First-principles data

Within GFN1-xTB (tight binding), In6P5As (C222) (-1.2% biaxial strain in the (001) plane) is found to have a strain energy Es of 1.735 meV/atom and an avg. in-plane stress (+ = tension) of -0.882 GPa.